amorphous oxide of Ga and Zn in the atomic ratio 5:1, Ga atom (neighbours O at 1.84, 1.86, 1.88 and 1.88 Å; nearest metal Ga at 3.08 Å; 4.24 Å from the defect) at an O vacancy (charge +1; the missing O was bonded to 3 Ga and 1 Zn; nearest metals Ga at 1.7 Å, Ga at 2.1 Å, Ga at 2.1 Å, Zn at 2.7 Å and Ga at 3.5 Å)
functional: LAK on r2SCAN geometries
remark: a learned potential made the glass; this form is never the stable one in HSE06
s-projected atomic spin population (PAW sphere): 0.003 electrons
on-site p spin magnetisation within the PAW radius: 0.003 electrons
d-orbital spin population in the atom's PAW sphere: 0.001 electrons

amorphous oxide with a metal composition of In:Ga:Zn = 1:1:4, O atom (neighbours Ga at 1.92 Å (which has 4 O), Zn at 2.02 Å (4 O), Zn at 2.03 Å (3 O), Zn at 2.10 Å (5 O); 2.88 Å from the defect) at an O vacancy (charge +1; the missing O was bonded to 1 In and 3 Zn; nearest metals Zn at 1.7 Å, Zn at 1.9 Å, In at 2.1 Å, Zn at 2.5 Å and Ga at 3.6 Å)
functional: LAK on r2SCAN geometries
remark: a learned potential made the glass; it may ionize in a larger cell; this form is never the stable one in HSE06
s-projected atomic spin population (PAW sphere): 0.006 electrons
on-site p spin magnetisation within the PAW radius: 0.044 electrons

amorphous InGaZnO4 with a low mass density of 5.53 g cm⁻³, In atom (neighbours O at 2.11, 2.11, 2.22, 2.23 and 2.26 Å; nearest metal Ga at 2.95 Å; 2.41 Å from the defect) at an O vacancy (charge +1; the missing O was bonded to 2 In and 1 Ga; nearest metals Ga at 1.8 Å, In at 2.4 Å, In at 3.0 Å, Zn at 3.1 Å and In at 3.4 Å)
functional: HSE06 on r2SCAN geometries
remark: a learned potential made the glass; it may ionize in a larger cell; this form is never the stable one in HSE06
s-projected atomic spin population (PAW sphere): 0.008 electrons
on-site p spin magnetisation within the PAW radius: 0.003 electrons
d-orbital spin population in the atom's PAW sphere: 0.002 electrons

amorphous oxide with a metal composition of In:Ga:Zn = 1:2:1, O atom (neighbours Ga at 1.91 Å (which has 3 O), Zn at 1.94 Å (4 O), Zn at 1.99 Å (4 O), In at 2.31 Å (6 O); 2.91 Å from the defect) at an O vacancy (charge +1; the missing O was bonded to 2 In and 1 Ga; nearest metals Ga at 1.9 Å, In at 2.2 Å, In at 2.3 Å, Zn at 2.9 Å and In at 3.7 Å)
functional: LAK on r2SCAN geometries
remark: a learned potential made the glass; this form is never the stable one in HSE06
s-projected atomic spin population (PAW sphere): 0.006 electrons
on-site p spin magnetisation within the PAW radius: 0.057 electrons

amorphous oxide with a metal composition of In:Ga:Zn = 1:3:2, Ga atom (neighbours O at 1.83, 1.85, 1.95 and 1.96 Å; nearest metal Zn at 2.91 Å; 7.13 Å from the defect) at an O vacancy holding one H (charge 0; as H on metal; the missing O was bonded to 2 Ga and 1 Zn; nearest metals Ga at 1.9 Å, Zn at 1.9 Å, Ga at 2.5 Å, Ga at 3.2 Å and In at 3.4 Å)
functional: r2SCAN
remark: a learned potential made the glass; this form is never the stable one in HSE06
s-projected atomic spin population (PAW sphere): 0.002 electrons
on-site p spin magnetisation within the PAW radius: 0.002 electrons
d-orbital spin population in the atom's PAW sphere: 0.000 electrons

amorphous oxide with a metal composition of In:Ga:Zn = 10:1:1, O atom (neighbours In at 2.05 Å (which has 3 O), In at 2.07 Å (5 O), In at 2.08 Å (5 O); 2.78 Å from the defect) at an O vacancy (charge +1; the missing O was bonded to 3 In; nearest metals In at 1.7 Å, In at 2.2 Å, In at 2.3 Å, In at 3.2 Å and In at 3.6 Å)
functional: LAK on r2SCAN geometries
remark: a learned potential made the glass; this form is never the stable one in HSE06
s-projected atomic spin population (PAW sphere): 0.004 electrons
on-site p spin magnetisation within the PAW radius: 0.059 electrons

amorphous oxide with a metal composition of In:Ga:Zn = 4:1:1, O atom (neighbours In at 2.11 Å (which has 4 O), In at 2.14 Å (5 O), In at 2.29 Å (6 O), In at 2.37 Å (6 O); 2.54 Å from the defect) at an O vacancy (charge +1; the missing O was bonded to 4 In; nearest metals In at 2.2 Å, In at 2.3 Å, In at 2.5 Å, In at 2.7 Å and Ga at 3.3 Å)
functional: LAK on r2SCAN geometries
remark: a learned potential made the glass; it may ionize in a larger cell; this form is never the stable one in HSE06
s-projected atomic spin population (PAW sphere): 0.007 electrons
on-site p spin magnetisation within the PAW radius: 0.052 electrons

amorphous oxide of Ga and Zn in the atomic ratio 1:5, Ga atom (neighbours O at 1.84, 1.85 and 1.85 Å; nearest metal Zn at 3.13 Å; 1.65 Å from the defect) with the most spin in its sphere at an O vacancy (charge +1; the missing O was bonded to 2 Ga and 1 Zn; nearest metals Ga at 1.6 Å, Ga at 1.9 Å, Zn at 2.2 Å, Zn at 3.0 Å and Zn at 3.4 Å)
functional: r2SCAN
remark: a learned potential made the glass; the structure isn't a minimum in HSE06; this form is never the stable one in HSE06
s-projected atomic spin population (PAW sphere): 0.056 electrons
on-site p spin magnetisation within the PAW radius: 0.086 electrons
d-orbital spin population in the atom's PAW sphere: 0.011 electrons

amorphous oxide with a metal composition of In:Ga:Zn = 5:1:3, In atom (neighbours O at 2.11, 2.11, 2.12, 2.14 and 2.15 Å; nearest metal Ga at 3.05 Å; 4.4 Å from the defect) at an O vacancy (charge +1; the missing O was bonded to 3 In and 1 Zn; nearest metals Zn at 1.8 Å, In at 2.1 Å, In at 2.2 Å, In at 2.8 Å and Zn at 3.0 Å)
functional: LAK on r2SCAN geometries
remark: a learned potential made the glass; it may ionize in a larger cell; this form is never the stable one in HSE06
s-projected atomic spin population (PAW sphere): 0.007 electrons
on-site p spin magnetisation within the PAW radius: 0.004 electrons
d-orbital spin population in the atom's PAW sphere: 0.001 electrons

amorphous In-Zn oxide (In:Zn = 1:2), Zn atom (neighbours O at 1.94, 1.97, 2.00 and 2.14 Å; H at 1.97 Å; nearest metal Zn at 2.86 Å; 1.97 Å from the defect) at interstitial H (charge 0; as H on metal; nearest metals Zn at 1.8 Å, Zn at 2.0 Å, In at 2.2 Å, Zn at 3.1 Å and Zn at 3.1 Å)
functional: HSE06 on r2SCAN geometries
remark: a learned potential made the glass; the structure isn't a minimum in HSE06; this form is never the stable one in HSE06
s-projected atomic spin population (PAW sphere): -0.008 electrons
on-site p spin magnetisation within the PAW radius: -0.006 electrons
d-orbital spin population in the atom's PAW sphere: 0.025 electrons

amorphous oxide of In and Zn in the atomic ratio 1:3, O atom (neighbours Zn at 2.01 Å (which has 4 O), Zn at 2.03 Å (4 O), In at 2.20 Å (5 O), In at 2.32 Å (6 O); 3.14 Å from the defect) at an O vacancy (charge +1; the missing O was bonded to 4 Zn; nearest metals Zn at 1.9 Å, Zn at 2.1 Å, Zn at 2.3 Å, Zn at 2.4 Å and Zn at 3.4 Å)
functional: HSE06 on r2SCAN geometries
remark: a learned potential made the glass; the structure isn't a minimum in HSE06; it may ionize in a larger cell; this form is never the stable one in HSE06
s-projected atomic spin population (PAW sphere): 0.004 electrons
on-site p spin magnetisation within the PAW radius: 0.026 electrons

amorphous oxide with a metal composition of In:Ga:Zn = 3:1:1, In atom (neighbours O at 2.11, 2.13, 2.16 and 2.18 Å; H at 1.96 Å; nearest metal Ga at 3.40 Å; 1.96 Å from the defect) at an O vacancy holding one H (charge 0; as H on metal; the missing O was bonded to 3 In; nearest metals In at 2.0 Å, In at 2.1 Å, In at 2.1 Å, Ga at 3.5 Å and In at 3.8 Å)
functional: HSE06 on r2SCAN geometries
remark: a learned potential made the glass; it may ionize in a larger cell; this form is never the stable one in HSE06
s-projected atomic spin population (PAW sphere): 0.005 electrons
on-site p spin magnetisation within the PAW radius: 0.008 electrons
d-orbital spin population in the atom's PAW sphere: 0.006 electrons

amorphous In-Ga-Zn oxide (In:Ga:Zn = 4:2:3), In atom (neighbours O at 2.09, 2.12, 2.21, 2.23 and 2.26 Å; H at 2.04 Å; nearest metal Ga at 3.01 Å; 2.04 Å from the defect) at interstitial H (charge 0; as H on metal; nearest metals Zn at 1.8 Å, In at 2.0 Å, Zn at 3.1 Å, In at 3.1 Å and Zn at 3.1 Å)
functional: HSE06 on r2SCAN geometries
remark: a learned potential made the glass; the structure isn't a minimum in HSE06; this form is never the stable one in HSE06
s-projected atomic spin population (PAW sphere): -0.002 electrons
on-site p spin magnetisation within the PAW radius: 0.015 electrons
d-orbital spin population in the atom's PAW sphere: 0.017 electrons

amorphous Ga2O3, O atom (neighbours Ga at 1.83 Å (which has 4 O), Ga at 1.87 Å (4 O), Ga at 2.02 Å (6 O); 2.6 Å from the defect) at interstitial H (charge 0; as unbonded H; nearest metals Ga at 2.6 Å, Ga at 2.9 Å, Ga at 2.9 Å, Ga at 2.9 Å and Ga at 3.0 Å)
functional: r2SCAN
remark: a learned potential made the glass; the structure isn't a minimum in HSE06; this form is never the stable one in HSE06
s-projected atomic spin population (PAW sphere): 0.002 electrons
on-site p spin magnetisation within the PAW radius: 0.032 electrons

amorphous Ga-Zn oxide (Ga:Zn = 1:1), O atom (neighbours Ga at 1.86 Å (which has 4 O), Ga at 1.91 Å (3 O), Ga at 1.92 Å (4 O); 3.04 Å from the defect) at an O vacancy (charge +1; the missing O was bonded to 1 Ga and 3 Zn; nearest metals Ga at 1.8 Å, Zn at 2.1 Å, Zn at 2.7 Å, Ga at 2.8 Å and Zn at 3.1 Å)
functional: r2SCAN
remark: a learned potential made the glass; this form is never the stable one in HSE06
s-projected atomic spin population (PAW sphere): 0.007 electrons
on-site p spin magnetisation within the PAW radius: 0.038 electrons

amorphous In-Ga-Zn oxide (In:Ga:Zn = 2:3:1), O atom (neighbours Ga at 1.90 Å (which has 4 O), Zn at 2.03 Å (4 O), Ga at 2.03 Å (5 O), In at 2.19 Å (5 O); 2.37 Å from the defect) at an O vacancy (charge +1; the missing O was bonded to 1 In and 2 Ga; nearest metals Ga at 1.8 Å, In at 2.1 Å, Ga at 2.6 Å, Ga at 3.4 Å and Ga at 3.7 Å)
functional: r2SCAN
remark: a learned potential made the glass; this form is never the stable one in HSE06
s-projected atomic spin population (PAW sphere): 0.009 electrons
on-site p spin magnetisation within the PAW radius: 0.036 electrons